Calculated properties

## KIrO3 [Cmcm], wavelength: 633, thickness: 10
r²SCAN results
total solar absorptance of a smooth, flat surface: 68 %
visible light transmittance of a 10 nm thick film: 69 %

## Zr4GeP3 [Pm-3m]
r²SCAN results
total solar absorptance of a smooth, flat surface: 47 %
Q_LSP (−ε′/ε″) at 800 nm: 0.00
power reflection coefficient at 800 nm: 47 %
daylight transmittance at a film thickness of 10 nm: 33 %
difference in %R between polarizations (λ = 800 nm): 0 points

## Ca2Pd2In [C2/c]
r²SCAN results
total solar absorptance of a smooth, flat surface: 36 %
Q_LSP (−ε′/ε″) at 300 nm: 0.00
power reflection coefficient at 300 nm: 30 %
daylight transmittance at a film thickness of 10 nm: 38 %
difference in %R between polarizations (λ = 300 nm): 9 points
middle principal plasma frequency normalised by the highest: 0.67

## merenskyite (PdTe2)
r²SCAN results
total solar absorptance of a smooth, flat surface: 26 %
Q_LSP (−ε′/ε″) at 633 nm: 0.98
power reflection coefficient at 633 nm: 77 %
daylight transmittance at a film thickness of 10 nm: 22 %